First-principles data

| Crystal | Space group | Method | Result |
|---|---|---|---|
| monoclinic CH₇CuN₉ | No. 15 | r²SCAN+rVV10 | bulk elastic modulus 30 GPa |
| tetragonal Ba₃Sc₂O₆ | No. 139 | DFT-r2SCAN | conduction-band effective mass parallel to the ab plane 0.74 mₑ |